Simulation summary

## orthorhombic BaCaSi (No. 62)
r²SCAN results
formation energy per atom: -0.5 eV atom⁻¹

## BaS3 (C2/m)
r²SCAN results
formation energy per atom: -1.1 eV atom⁻¹

## Hf4CN3 (Pmmm)
HSE results
formation energy per atom: -1.6 eV atom⁻¹

## Cd2Sn3O8 (C2/m)
DFT-LDA results
formation energy per atom: -1.8 eV atom⁻¹

## rhombohedral Cd₃Mg₂SSe₄ (No. 160)
vdW-DF3-opt1 results
formation energy per atom: -0.9 eV atom⁻¹

## monoclinic BaGeAs₂O₈ (No. 12)
GGA-PBEsol results
formation energy per atom: -1.8 eV atom⁻¹

## rhombohedral LiAg₂BiCl₆ (No. 146)
r2SCAN+D4 results
formation energy per atom: -1.2 eV atom⁻¹

## orthorhombic Sr₂Ni₂SiGe₅ (No. 38)
GGA-PBEsol results
formation energy per atom: -0.5 eV atom⁻¹

## 2H-AuAlO2 (P63/mmc)
LAK results
formation energy per atom: -2.1 eV atom⁻¹

## tetragonal Ag₂ZnGeTe₄ (No. 121)
r2SCAN+SOC results
remark: doubtful: it includes the strain energy of another functional's geometry
formation energy per atom: -0.2 eV atom⁻¹

## hexagonal Re₃N (No. 187)
rMS-RPBEl results
formation energy per atom: 0.1 eV atom⁻¹

## rhombohedral ordered GaAs₀.₂Sb₀.₈ (No. 160)
r²SCAN results
formation energy per atom: -0.3 eV atom⁻¹

## AgNiGaAl (P4mm)
SevenNet-l3i5 (machine-learned potential) results
formation energy per atom: -0.3 eV atom⁻¹

## MgTl2Se4 (R-3m)
rVV10 results
formation energy per atom: -0.4 eV atom⁻¹

## HfNbMoN3 (P312)
HSE results
formation energy per atom: -1.0 eV atom⁻¹

## Sb2Te5 (C2/m)
rVV10 results
formation energy per atom: 0.0 eV atom⁻¹

## Y4O4I3Br (Cm)
HSE06+D3(BJ) results
formation energy per atom: -3.2 eV atom⁻¹

## orthorhombic ScGeNO₂ (No. 74)
HSE results
formation energy per atom: -1.7 eV atom⁻¹

## tetragonal BeAg₂GeTe₄ (No. 121)
HSE results
formation energy per atom: -0.2 eV atom⁻¹

## rhombohedral magnesia (No. 160)
BEEF-vdW results
formation energy per atom: -2.7 eV atom⁻¹
lab value: MgO (Fm-3m): formation enthalpy = -601.6 kJ/mol

## trigonal TiV₂Si₂C₅ (No. 156)
AM05 results
formation energy per atom: 0.0 eV atom⁻¹

## monoclinic VIr₂Ni₂ (No. 12)
r²SCAN results
formation energy per atom: -0.3 eV atom⁻¹

## monoclinic ZrTi₂S₂Se₄ (No. 12)
BEEF-vdW results
remark: doubtful: it includes the strain energy of another functional's geometry
formation energy per atom: -1.2 eV atom⁻¹

## cubic LiYAuTl (No. 216)
DFT-LDA results
formation energy per atom: -0.7 eV atom⁻¹

## trigonal RbInAsH (No. 156)
optPBE-vdW results
formation energy per atom: -0.4 eV atom⁻¹

## AlB2-type zirconium diboride
PET-MAD-S 1.6 (machine-learned potential) results
formation energy per atom: -1.1 eV atom⁻¹
lab value: formation enthalpy = -76.7 kcal/mol, or -1.11 eV/atom (reference value adopted for thermochemical estimates)

## tetragonal TaNbRu₄Rh₂ (No. 123)
GGA-PBEsol results
formation energy per atom: -0.3 eV atom⁻¹

## orthorhombic GeMo₃C₃Sn (No. 38)
DFT-LDA results
remark: doubtful: it includes the strain energy of another functional's geometry
formation energy per atom: 0.6 eV atom⁻¹

## Si3GeS8 (I-42m)
r2SCAN+D3(BJ) results
formation energy per atom: -0.7 eV atom⁻¹

## CuCdInS3 (Cm)
HSE results
formation energy per atom: -0.7 eV atom⁻¹

## Ta3AuZn2 (P4/mmm)
SCAN results
remark: doubtful: it includes the strain energy of another functional's geometry
formation energy per atom: -0.1 eV atom⁻¹

## tetragonal BeCdHg₂Te₄ (No. 111)
PET-OMAD-S+D3(BJ) (machine-learned potential) results
formation energy per atom: -0.1 eV atom⁻¹